otherwise hydrogen-covered 4H-SiC(0001), reaction H(g) + F* → HF(g) (abstraction by a radical) at a surface Si atom, Si-H at a neighbouring site, 0.98 nm² periodic surface cell by rev-vdW-DF2//r2SCAN+rVV10 (remark: r2SCAN+rVV10 missed its lab check on barriers; its electronic state is in doubt) => forward reaction barrier from the adsorbed state 1.12 eV, apparent barrier referenced to separated reactants 1.06 eV, reverse barrier height with respect to the products in their adsorbed state 0.73 eV, overall energy barrier including desorption (largest rise from any state to a later one) 1.12 eV
amorphous ternary oxide containing indium and gallium in a mole ratio of 1 to 1, In atom (bonded to 6 O; 3.02 Å from the defect) at interstitial H (charge +1; as a hydroxyl; nearest metals Ga at 2.5 Å, Ga at 2.6 Å, In at 2.7 Å, In at 3.0 Å and In at 3.0 Å) by HSE06 on r2SCAN geometries (remark: such values missed their lab check, which had only other elements; a learned potential made the glass) => quadrupole coupling constant C_Q of ¹¹⁵In 351 MHz
gaseous Mo(CO)5(SMe2) by PBE0-D3(BJ) => minimum Mo-C distance from the central atom to a ligand 1.981 Å, max. Mo-C bond length (central atom to ligand) 2.047 Å, d(Mo-S), centre to ligand 2.556 Å, intrinsic atomic orbital partial charge on the central molybdenum 0.17 e, QTAIM atomic charge q(Mo) at the central atom 1.28 e
amorphous Ga2O3, O atom (neighbours Ga at 1.84 Å (which has 4 O), Ga at 1.91 Å (5 O), Ga at 1.96 Å (3 O); 3.28 Å from the defect) at an O vacancy (charge +1; the missing O was bonded to 3 Ga; nearest metals Ga at 1.7 Å, Ga at 2.5 Å, Ga at 2.6 Å, Ga at 3.6 Å and Ga at 3.6 Å) by LAK on r2SCAN geometries (remark: not checked against measurements; a learned potential made the glass; this form is never the stable one in HSE06) => A_iso(¹⁷O) -78.8 MHz, smallest-magnitude ¹⁷O A-tensor principal component -69.4 MHz, principal ¹⁷O HFCC (middle in magnitude) -69.7 MHz, largest-magnitude principal component of the oxygen-17 hyperfine interaction -97.2 MHz
gas-phase dissociative electron attachment e⁻ + HfCl2(NEt2) → HfCl2⁻ + NEt2 by ωB97M-V//ωB97X-D3(BJ) (remark: not checked against measurements) => Eth (thermochemical, 0 K) 2.67 eV
rutile modification of TiO2, (111) thin film at an equibiaxial strain of -2%, C2/m phase, axes of the rutile prototype with a ≤ b by PBEsol on r2SCAN+rVV10 geometries (remark: not checked against measurements) => a-axis Born effective charge averaged over the Ti atoms 6.43 e, bb component of the Born effective charge tensor averaged over Ti sites 6.43 e, average Born effective charge of Ti along the c axis 7.56 e, a-axis Born effective charge averaged over the O atoms -3.22 e, bb component of the Born effective charge tensor averaged over O sites -3.22 e, average Born effective charge of O along the c axis -3.78 e
anatase TiO2 with 2 In for Ti and 2 Cl for O in 8 formula units, lowest arrangement found, stress-free, space group Cm, the ideal anatase cell's axes a ≤ b by r2SCAN+rVV10 (remark: not checked against measurements; the anatase cell is probably only metastable; includes local shifts around the defects) => average Ti polar off-centering along a 0.000 Å, mean polar displacement Δ_Ti along b 0.260 Å, mean Ti polar displacement ⟨uc⟩ 0.022 Å, P_ionic from formal oxidation states 27.6 μC cm⁻²
clean monoclinic HfO2(-111), ordered monolayer of the alcohol C18H38O (R-OH → RO* + H*, R = octadecyl, H* on a surface anion) by r2SCAN+rVV10 on rev-vdW-DF2 geometries (remark: this kind of calculation missed its lab check; at one density or more, protons moved, so the layer isn't quite the equation's product) => coverage Γ with the lowest energy per adsorbed molecule (2.29 or 4.58) 2.29 molecules/nm²
N on O's site in amorphous In-Ga oxide (In:Ga = 1:5), at an O site originally bonded to Ga at 1.89 Å, Ga at 1.93 Å, Ga at 2.06 Å, Ga at 2.28 Å by HSE06 hybrid DFT (remark: a learned potential made the glass; not checked against measurements, and a related check on crystals missed; one site in one model; includes a lasting rearrangement of the glass) => transition level ε(+1/−1) measured from the VBM 1.70 eV
rutile-structured TiO2 with Ti-site Ge substitution (1 in 8 f.u.), coherent (101) epilayer on RuO2 substrate, SG P-1 by r2SCAN+rVV10 (remark: not checked against measurements) => ⟨Ti–X⟩ bond length 1.946 Å, shortest bond distance involving titanium 1.892 Å, CN_eff(Ti) 5.9, greatest distance of any Ti atom from its ideal site 0.08 Å, ⟨Ge–X⟩ bond length 1.899 Å, shortest bond distance involving germanium 1.883 Å
single F-for-O substitution in a low-density model of amorphous InGaZnO4 at 5.53 g/cm³, averaged across sites, EF at the CBM, relative to half the F2 and half the O2 energies by HISS (remark: a learned potential made the glass; not checked against measurements) => formation energy in charge state +1 -0.56 eV
monoclinic zirconium(IV) oxide [P21/c], H interstitial, net magnetization 1 μB (q = 0), 0 μB (q = -1), metastable geometry for q = 0 by HISS (remark: one charge is never the lowest (negative U); one vibration describes it poorly; the host also self-traps holes; such values missed their lab check) => full width at half maximum of the emission band at 0 K for hole capture at charge -1 0.63 eV